First-principles data

Sr₂UNpS₆ in P2₁/c
functional: r2SCAN+rVV10
electron density-of-states effective mass: 1.9 m₀
CB effective density of states at 300 K: 6.6e+19 cm⁻³
CB1–CB2 separation within the CBM spin channel: 0.01 eV
spin splitting between the conduction band edges: 1.01 eV
hole eff. mass: 20 m₀
hole DOS mass m_dh: 11 m₀

Ba8Zn2Ga in C2/m
functional: DFT (r2SCAN)
site-resolved magnetic moment (Zn): 0.14 μ_B
site-resolved magnetic moment (Ga): 0.31 μ_B

SrNi5Si3 in Cmcm
functional: DFT (r2SCAN)
electric field gradient V_zz at Sr: 1.79 ×10²¹ V/m²
Sr-site field-gradient asymmetry parameter: 0.45
size of the Sr NMR quadrupolar coupling C_Q: 13.2 MHz
frequency of the uppermost Sr NQR line: 2.17 MHz

AgTi₃S₆ in R3̄
functional: DFT (r2SCAN)
bare plasma frequency ω_pl: 2.24 eV
rms Fermi velocity ⟨v_F²⟩^(1/2): 3.05 ×10⁵ m/s
figure of merit ρ_0λ: 31.5 ×10⁻¹⁶ Ω m²
lowest plasma frequency ω_p: 1.18 eV
highest plasma frequency ω_p in any direction: 2.62 eV
resistivity scaling figure of merit ρλ for the best axis: 23.3 ×10⁻¹⁶ Ω m²

Nb₃W in Fm3̄m
functional: DFT (r2SCAN)
absorption cross section per particle volume (C_abs/V) for a small sphere immersed in water, 400 to 700 nm: 12 μm²/μm³
absorption cross section per particle volume (C_abs/V) for a small sphere immersed in water, 700 to 1350 nm: 4.7 μm²/μm³

rhombohedral SnTe
functional: r2SCAN+rVV10
mean net atomic charge of Sn from Bader analysis: 0.68 e
mean net atomic charge of Te from Bader analysis: -0.68 e

LiSrUBr₆ in P3̄1c
functional: r2SCAN+U
m_e* in the ab plane: 12 m₀
electron effective mass along [001]: 6.8 m₀

NiPtSi in Pnma
functional: DFT (r2SCAN)
ΔH_f: -0.59 eV atom⁻¹

Ag₃RuO₄ in P4₁22
functional: r2SCAN shifted to the HSE06 gap
calculated offset of the absorption onset above the band gap: 0.10 eV
E_onset (direct absorption, α = 10/μm): 1.78 eV
589 nm absorption coefficient due to k-conserving transitions: 20 per μm
η_max of an ideal 0.5 μm thick solar cell (direct transitions only): 28.4 %

Ba2ZrVO6 in I4/mmm
functional: hybrid DFT (HSE06)
largest sphere-integrated V moment magnitude: 0.78 μ_B

La₄Cu₃Sb₈ in I4̄2m
functional: r2SCAN+rVV10
bare plasma frequency ω_pl: 4.44 eV
rms Fermi velocity ⟨v_F²⟩^(1/2): 7.69 ×10⁵ m/s
figure of merit ρ_0λ: 21.5 ×10⁻¹⁶ Ω m²
lowest plasma frequency ω_p: 1.52 eV
highest plasma frequency ω_p in any direction: 5.33 eV
resistivity scaling figure of merit ρλ for the best axis: 15.3 ×10⁻¹⁶ Ω m²

alpha-zirconium phosphate (Zr(HPO₄)₂·H₂O)
functional: r2SCAN+rVV10 shifted to the HSE06 gap
n(589 nm, E ⊥ ab): 1.63
refractive index along the a axis at 589 nm: 1.66
refractive index for 589 nm light polarised parallel to the b-axis: 1.66

Ba₂Pa(SH)S₄ in Cmc2₁
functional: r2SCAN+rVV10
VB1–VB2 splitting: 0.00 eV

Ba₄Sr₂Y₃Sb₃O₁₈ in P1
functional: r2SCAN shifted to the HSE06 gap
E_onset (direct absorption, α = 1/μm): 6.18 eV
calculated offset of the absorption onset above the band gap: 0.49 eV
E_onset (direct absorption, α = 10/μm): 6.63 eV
589 nm absorption coefficient due to k-conserving transitions: 0.00 per μm
η_max of an ideal 0.5 μm thick solar cell (direct transitions only): 0.0 %

C₆H₄BrN₃O₄ in P2₁/c
functional: r2SCAN+rVV10
mean net atomic charge of C from Bader analysis: 0.23 e
mean net atomic charge of H from Bader analysis: 0.33 e
mean net atomic charge of O from Bader analysis: -0.51 e
mean net atomic charge of N from Bader analysis: -0.21 e
mean net atomic charge of Br from Bader analysis: -0.01 e

Y₆CSe₅ in C2/m
functional: DFT (r2SCAN)
spectral width of the hyperbolic regime: 0.00 eV
avg. Im ε_inter for λ from 800 to 2500 nm: 11

Eu2BiH in P4/nmm
functional: r2SCAN+rVV10
nearest-neighbour Eu–H distance: 2.40 Å
nearest-neighbour Bi–H distance: 3.29 Å

Ga₁₀Si₂O₁₉ in Cmc2₁
functional: DFT (r2SCAN)
2p-projected electron count per O site in the occupied bands: 5.0
barycentre of the filled part of the O 2p band referenced to the valence band edge E_v: -2.99 eV

Sb2TeSe2 in Pnma
functional: r2SCAN with spin–orbit coupling
r2SCAN E_g w/ SOC: 0.21 eV

HfZn₈ in I4/mmm
functional: DFT (r2SCAN)
ρ × λ (worst axis): 14.2 ×10⁻¹⁶ Ω m²

BaCuPd2F8 in P-1
functional: DFT (r2SCAN)
elastic stiffness C24: -9.6 GPa
elastic stiffness C25: -5.4 GPa
elastic stiffness C26: -19.1 GPa
elastic stiffness C34: -2.1 GPa
elastic stiffness C35: -18.2 GPa
elastic stiffness C36: -3.5 GPa

C12H14Br2SiZr in C2/c
functional: r2SCAN+rVV10
electron eff. mass (12° off the (100) normal): 4.2 m₀
electron effective mass along b: 14 m₀
electron effective mass m_e* at 12° from c: 23 m₀

TiRh₂Ir in P4/mmm
functional: DFT (r2SCAN)
⟨V_Bader⟩(Ti): 8.7 Å³
⟨V_Bader⟩(Rh): 15.1 Å³
⟨V_Bader⟩(Ir): 17.4 Å³

InCrF₆ in R3̄
functional: hybrid DFT (HSE06)
calculated min. direct gap: 5.18 eV